Simulation summary

* CaLa2Cu2Al7 (space group C2/m): HISS density of states N(E) averaged over approximately EF ± 0.4 eV 0.331 states/eV per atom
* As2FeP2Ru3Y2 (space group C2): HISS+SOC density of states N(E) averaged over approximately EF ± 0.4 eV 0.231 states/eV per atom, mixing enthalpy with respect to I4mm YRu2AsP and I4mm YFe2AsP 8.425 meV per atom
* Mn2Pd3 (space group I4/mmm), substitutional Pt impurity at the Pd site (next to 5 Mn and 9 Pd), 16.7% Pt: DFT-PBEsol (remark: not the ground state; doubtful: the cells may differ in a second way, such as a distortion that only some of them made, so their differences needn't come from the stated change) density of states N(E) averaged over approximately EF ± 0.4 eV 0.606 states/eV per atom, spin polarisation in the vicinity of the Fermi level 4.92 %
* ZrCu6Ga6 (space group Immm), Mn substituting for Cu (site 1 of 2), 16.7% Mn: DFT-PBEsol density of states N(E) averaged over approximately EF ± 0.4 eV 0.436 states/eV per atom, spin polarisation in the vicinity of the Fermi level -19.19 %, total spin moment per cell 2.427 μB, largest single-site spin moment (m_max) 2.406 μB
* Sb4Sc5Se (space group Immm), neutral interstitial Sb, 30-atom cell: DFT (LDA) density of states N(E) averaged over approximately EF ± 0.4 eV 0.327 states/eV per atom
* Al7NiTi4 (space group Immm), neutral Al-site vacancy (next to 6 Al, 2 Ni and 4 Ti), 36-atom cell: DFT-PBEsol density of states N(E) averaged over approximately EF ± 0.4 eV 0.651 states/eV per atom
* AuCu3 (space group I4/mmm), substitutional Cd impurity at the Cu site (site 1 of 2), 1 in 24: DFT-PBEsol density of states N(E) averaged over approximately EF ± 0.4 eV 0.296 states/eV per atom
* CoGeTi (space group P31m), substitutional Pd impurity at the Ge site (next to 3 Co and 6 Ti), 1 in 9: DFT-PBEsol (remark: doubtful: it relaxed to a cell whose proportions differ from the given one's by over 8%) density of states N(E) averaged over approximately EF ± 0.4 eV 0.834 states/eV per atom, total spin moment per cell 0.000 μB, largest single-site spin moment (m_max) 0.000 μB
* Hf2Ir (space group I4/mcm), Ag substituting for Ir, 12.5% Ag: LAK density of states N(E) averaged over approximately EF ± 0.4 eV 0.869 states/eV per atom
* Co2ZrSi2 (space group I4/mmm), Sr substituting for Zr, 1 in 5: rSCAN density of states N(E) averaged over approximately EF ± 0.4 eV 0.516 states/eV per atom
* CdSe12Ta5 (space group Cm), middle pair: HSE06+D3(BJ) density of states N(E) averaged over approximately EF ± 0.4 eV 0.395 states/eV per atom
* O6Ti2V (space group C222), substitutional Pd impurity at the vanadium site, 1 in 4: DFT (r2SCAN) density of states N(E) averaged over approximately EF ± 0.4 eV 0.126 states/eV per atom, spin polarisation in the vicinity of the Fermi level 45.46 %, total spin moment per cell 1 μB, largest single-site spin moment (m_max) 0.631 μB